one Ar atom on freestanding O-doped porous graphene (one C₆ ring removed, O substituting for the 6 rim atoms), at the transition state for passing through
functional: r²SCAN+rVV10
absolute height relative to the sheet midplane: 0.00 Å
in-plane offset d_∥ relative to the defect center: 0.00 Å
QTAIM charge of Ar: 0.00 e
shortest distance between the guest Ar and the O atoms of the sheet: 2.84 Å
hole enlargement (displacement away from the guest in the sheet plane, averaged over the nearest atoms): 0.02 Å
largest shift in position of a sheet atom: 0.02 Å

amorphous In-Zn mixed oxide with a molar In-to-Zn ratio of 1:2, In atom (bonded to 6 O; 3.70 Å from the defect) at interstitial H (charge -1; as H on metal; nearest metals Zn at 1.6 Å, In at 2.0 Å, Zn at 2.3 Å, Zn at 2.8 Å and In at 3.3 Å)
functional: r2SCAN meta-GGA
remark: such values missed their lab check, which had only other elements; a learned potential made the glass; usually not the lowest form at this charge
quadrupole coupling constant C_Q of ¹¹⁵In: -221 MHz
quadrupolar asymmetry parameter η_Q: 0.60

the gas-phase reaction MnCp2 + NH3 → MnCp(NH2) + CpH
functional: r²SCAN-D4//PBE0-D3(BJ)
remark: not checked against measurements; the saddle lies below the separated products; a ground state's spin is unsure; the barrier from the reactants' complex may be much higher
one-step activation enthalpy at 298 K relative to the separated reactants: 49.8 kJ mol⁻¹

bare Mo(110), reaction Ru(EtCp)(dmpd) → Ru(dmpd)* + EtCp* (Ru(EtCp)(dmpd) = (2,4-dimethylpentadienyl)(ethylcyclopentadienyl)ruthenium), 1.12 nm² cell
functional: r²SCAN+rVV10
Bader partial charge on the reacting Ru atom in the transition-state structure: 0.23 e

iridium (Ir) (space group Fm-3m), substitutional Nb on the Ir site at the 1/2⟨110⟩ 60° dislocation, Burgers vector 1/2⟨110⟩, line along ⟨110⟩, glide plane (111), one defect per 8.1 Å of line
functional: r²SCAN on PBEsol geometries
remark: this method missed its lab check in other metals
dislocation binding energy E_b (E_b > 0 means attraction): 0.61 eV

amorphous InGaZnO4 of low density (5.53 g/cm³), In atom (bonded to 5 O; 3.90 Å from the defect) at an O vacancy (charge +2; the missing O was bonded to 2 In, 1 Ga and 1 Zn; nearest metals Ga at 2.0 Å, Zn at 2.0 Å, In at 2.2 Å, In at 2.7 Å and In at 2.8 Å)
functional: LAK on r²SCAN geometries
remark: such values missed their lab check, which had only other elements; a learned potential made the glass
quadrupole coupling constant C_Q of ¹¹⁵In: 271 MHz

IrAl (space group Pm-3m), H_i, under 1 bar of H2, if no compound forms
functional: RPBE on rescaled r²SCAN geometries
remark: not checked against measurements; the real crystal is probably full of vacancies, unlike this ideal one
log₁₀ c_eq (dissolved H atoms per host atom, T = 100 °C): -25.3
log₁₀ c_eq (dissolved H atoms per host atom, T = 400 °C): -15.5
log₁₀ c_eq (dissolved H atoms per host atom, T = 800 °C): -10.9

amorphous In-Zn oxide (In:Zn = 2:1), In atom (neighbours O at 2.06, 2.08, 2.10, 2.19 and 2.23 Å; nearest metal Zn at 3.20 Å; 4.65 Å from the defect) at an O vacancy (charge +1; the missing O was bonded to 1 In and 3 Zn; nearest metals Zn at 1.9 Å, Zn at 2.4 Å, In at 2.4 Å, Zn at 2.5 Å and In at 3.3 Å)
functional: LAK on r²SCAN geometries
remark: not checked against measurements; a learned potential made the glass; the isotropic part lacks core polarization; this form is never the stable one in HSE06
isotropic hyperfine interaction with the indium-115 nucleus: -39.1 MHz
smallest-magnitude eigenvalue of the In-115 hyperfine matrix: -38.3 MHz
¹¹⁵In hyperfine coupling tensor principal component (intermediate in magnitude): -39.3 MHz
principal value of A(¹¹⁵In) with the largest magnitude: -39.6 MHz